1. La2 Mg1 Ni1 O6 (R-3): r2SCAN+U rms displacement of O along c at 298 K 0.093 Å, rms thermal displacement of O atoms normal to the c axis at 298 K 0.085 Å
2. thortveitite (Sc2Si2O7) (C2/m), at 300 K: r2SCAN phonon frequency below which 50% of the heat is carried 90 cm^-1, phonon frequency below which 90% of the heat is carried 305 cm^-1